Relaxed structures from a DFT study of an ordered alloy with B on 1 of 16 Si sites in Si (Fd-3m); neutral Si15B cell of symmetry F-43m, in shear on (111) along [11-2]

They can include metastable forms, forms that only their symmetry keeps from distorting, and reference structures, such as a clean host or a free molecule. Many lattices were held, and may come from another functional.

The crystal with its guest (Si15B), relaxed in r2SCAN with the lattice free:
{"group": "F-43m", "cell": {"a": 10.681}, "sites": [["B", "4c", 0.25, 0.25, 0.25], ["Si", "4d", 0.25, 0.25, 0.75], ["Si", "16e", 0.1238, 0.1238, 0.8762], ["Si", "16e", 0.1364, 0.1364, 0.3636], ["Si", "24f", 0, 0, 0.2538]]}
